First-principles data

Formula	Space group	Method	Result
Rb2SrMnI6	R-3	r²SCAN+U+rVV10	electron mass (in the ab plane) 5.2 m_e; electron mass (along c) 16 m_e
TbDyAg2Te4	Cmm2	r²SCAN+rVV10	electron mass (along c) 0.32 m_e; electron mass (along a) 0.60 m_e; electron mass (along b) 0.83 m_e
BaBeCl4	Pnna	r²SCAN+rVV10	electron mass (along b) 1.0 m_e; electron mass (along c) 1.4 m_e; electron mass (along a) 2.9 m_e
Tl2MgSnS4	I-42m	r²SCAN+rVV10	electron mass (in the ab plane) 0.50 m_e; electron mass (along c) 0.25 m_e
Cu2InGaSe4	I-4	r²SCAN	electron mass (in the ab plane) 0.064 m_e; electron mass (along c) 0.067 m_e
2H-BaNiO3	P63/mmc	r²SCAN+U	electron mass (in the ab plane) 3.3 m_e; electron mass (along c) 1.2 m_e
Na3LiAg4F8	C2/m	r²SCAN	electron mass (at 13° from the normal to the ab plane) 0.62 m_e; electron mass (along b) 0.63 m_e; electron mass (at 13° from a) 0.67 m_e
Tl2ZnSe4	I-4	r²SCAN+rVV10	electron mass (in the ab plane) 0.082 m_e; electron mass (along c) 0.12 m_e